Compound  Case  Functional  Remark  Result
amorphous InGaZnO4 with a low mass density of 5.53 g cm⁻³  mean spectrum of 8 random O atoms, defect-free, melt-quenched sample 7, broadened by 1 eV, energy scale aligned to the experimental peak of ZnO  LAK with a full core hole on r²SCAN geometries  such values missed their lab check; a learned potential made the glass  O K-edge absorption onset at a cross section of 0.25 Mb 531.72 eV; center of gravity of the O K-edge absorption from 528 to 548 eV 538.42 eV; energy position E_max of the only O K-edge XAS maximum 534.2 eV
amorphous In-Ga oxide (In:Ga = 1:2)  hydroxyl's O at interstitial H (charge +1)  r²SCAN with a full core hole  such values missed their lab check; a learned potential made the glass; some sites aren't minima in HSE06; some sites include a lasting rearrangement of the glass  mean of 32 site-resolved O K-edge NEXAFS onsets (threshold of 0.25 Mb, spectra broadened by 1 eV and calibrated to the experimental peak of ZnO) 533.73 eV; min E_onset of the O K edge (32 sites, σ_abs = 0.25 Mb, broadening 1 eV, aligned to exp. ZnO peak) 533.07 eV; highest O K-edge XAS onset energy among 32 sites (at a cross section of 0.25 Mb, broadened by 1 eV, aligned to the experimental ZnO peak) 534.59 eV; site-to-site variation in the oxygen K-edge onset (1σ, 32 sites) 0.42 eV; onset energy E_onset of the O K absorption edge at 0.25 Mb (average of the 7 sites with a first coordination shell of 2 Ga, 1 eV broadening, calibrated against the measured ZnO peak) 534.20 eV; average O K-edge XAS onset for the 7 atoms with 2 In and 1 Ga nearest neighbors (σ_abs = 0.25 Mb, 1 eV broadening, calibrated against the measured peak of ZnO) 533.52 eV
non-crystalline Ga-Zn oxide of metal composition Ga:Zn = 2:1  O atom (neighbours Ga at 1.81 Å (which has 4 O), Ga at 1.84 Å (5 O), Zn at 2.06 Å (4 O); 3.53 Å from the defect) at an O vacancy (charge 0; the missing O was bonded to 2 Ga and 1 Zn; nearest metals Ga at 1.4 Å, Ga at 1.6 Å, Zn at 2.4 Å, Ga at 3.1 Å and Ga at 3.3 Å), broadened by 1 eV, energy scale aligned to the experimental peak of ZnO  LAK with a full core hole on r²SCAN geometries  such values missed their lab check; a learned potential made the glass  O K-edge absorption onset at a cross section of 0.25 Mb 532.22 eV; center of gravity of the O K-edge absorption from 528 to 548 eV 538.85 eV; O K-edge XANES peak energy (peak 1 of 4) 535.5 eV; hν at the 2nd of 4 O K-edge absorption maxima 539.8 eV; energy of the 3rd of 4 peaks in the O K-edge XAS spectrum 543.3 eV; X-ray absorption peak energy E_p (O K edge, 4th of 4 peaks) 547.3 eV
amorphous indium gallium zinc oxide with an atomic ratio of In:Ga:Zn = 1:4:1  O atom (of a hydroxyl; neighbours Ga at 2.03 Å (which has 5 O), In at 2.22 Å (6 O), In at 2.23 Å (5 O); H at 0.963 Å; 0.96 Å from the defect) at interstitial H (charge +1; as a hydroxyl; nearest metals Zn at 2.4 Å, Ga at 2.5 Å, Ga at 2.5 Å, In at 2.7 Å and In at 2.8 Å), broadened by 1 eV, energy scale aligned to the experimental peak of ZnO  r²SCAN with half a core hole  such values missed their lab check; a learned potential made the glass  O K-edge absorption onset at a cross section of 0.25 Mb 533.81 eV; center of gravity of the O K-edge absorption from 528 to 548 eV 540.36 eV; O K-edge XANES peak energy (peak 1 of 3) 535.5 eV; hν at the 2nd of 3 O K-edge absorption maxima 537.3 eV; energy of the 3rd of 3 peaks in the O K-edge XAS spectrum 543.3 eV